DFT results

crystal  space group  system  method  result  experiment
YAl2N3  P-3m1, no. 164  -  r2SCAN  elastic stiffness constant C33 527.1 GPa; elastic stiffness constant C44 132.9 GPa; ν_VRH 0.256; longitudinal sound velocity vl (polycrystalline) 8.852 km/s; transverse sound velocity vt of the polycrystalline aggregate 5.072 km/s; elastic Debye temperature θD 770.1 K  -
GaAlO3  Cm, no. 8  -  LDA  harmonic mean of the directional hole effective masses 4.088 mₑ  -
ordered MoS1.5Te0.5  Pmn21, no. 31  -  HSE06@PBE  calculated minimum direct energy gap 1.513 eV  -
Mg3ZnCd2S3Se3  Cm, no. 8  +1.5% axial strain in the [010] direction  PBE  CBM effective mass 0.16 mₑ  -
NaMnBi  P4/nmm  +0.75% biaxial strain in the (110) plane  TASK  calculated minimum direct energy gap 1.597 eV  -
ordered Sn0.2Ge0.1Si0.7  R3m, no. 160  -  GFN1-xTB (tight binding)  GH 28.84 GPa; Young's modulus (Voigt–Reuss–Hill average) 76.20 GPa; elastic stiffness constant C11 107.9 GPa; elastic stiffness constant C12 46.59 GPa; elastic stiffness constant C13 49.61 GPa; elastic stiffness constant C33 135.1 GPa  -
SnGe3Si2N8  Pm  +1% biaxial strain in the (001) plane  LDA  volume 12 Å^3/atom  -
ordered SnSe0.5Te0.5  P4/mmm, no. 123  -  MACE-MPA-0 (machine-learned potential)  volume 30 Å^3/atom  -
TaNbO5  Pmc21, no. 26  +0.75% axial strain in the [010] direction  PBE  elastic strain energy -0.007 meV/atom; applied uniaxial stress (σ > 0 for tension) 0.189 GPa  -
Cs2GeCl3I3  R3m  -0.75% uniaxial strain along [0001]  HSE06  calculated bandgap 1.1 eV  -
SnBiSbS4  R3m  -  LDA  calculated bandgap 0.2 eV  -
cotunnite hafnium oxide  -  -2% (010) biaxial strain  PBE  minimum optical phonon frequency ω_min at the Γ point (imaginary modes negative) 77.10 cm-1; mean electronic dielectric constant ε∞ 5.637; static refractive index n(0) averaged over directions 2.374  unstrained HfO2 (phase not stated): electronic permittivity 4 (refractive index squared), refractive index 1.95 (infrared)